Computed values

Task: estimate the r²SCANh result for W2O5 (space group Cmmm).
Answer: density 8.11 g/cc

Q: What does r²SCAN+rVV10 give for AlMgCsF6 (space group Imma)?
A: The κ_lat along the a axis at 300 K from the phonon Boltzmann equation in r2SCAN is 3.08 W m-1 K-1, the κ_lat,b (300 K, BTE, r2SCAN) is 2.44 W m-1 K-1, the lattice thermal conductivity κ_L in the c direction at 300 K from the phonon BTE with the r2SCAN functional is 2.07 W m-1 K-1, the Λ_50 at 300 K (phonon BTE, r2SCAN) is 2.8 nm, the isotopically pure average lattice thermal conductivity at 300 K (r2SCAN, BTE) is 2.54 W m-1 K-1 and the τ_4ph⁻¹/τ_tot⁻¹ for heat-carrying modes (r2SCAN-BTE, T = 300 K) is 15.8 %.

Q: What does DFT (r2SCAN) give for GaNi6Cr (space group P4/mmm)?
A: The net magnetic moment μ is 0.17 Bohr magnetons per atom.

Q: What does strained cells' stresses (r²SCAN+rVV10) give for Ag2GeS3 (space group Cmc21)?
A: The longitudinal elastic constant c_l (input to AMSET) is 75 GPa.

Q: What does DFT (r2SCAN) give for Al4SiO8 (space group C2/m)?
A: The r2SCAN electronic dielectric constant is 2.91.

Task: estimate the r²SCAN+rVV10 result for Pb4KS5 (space group I4/m).
Answer: mean atomic volume 26.0 Å^3/atom

Task: estimate the DFT (r2SCAN) result for Au3Mg5Ba (space group Cmcm).
Answer: modulus of rigidity 19 GPa and tensile modulus 50 GPa

Task: estimate the r²SCAN+rVV10, for the best-conducting or the mean polarisation result for γ-MoC (space group P-6m2) (remark: above a zero of ε1 at 0.85 eV that is too damped to count).
Answer: energy of the first plasmon for the polarisation of highest conductivity or averaged over polarisations 14.95 eV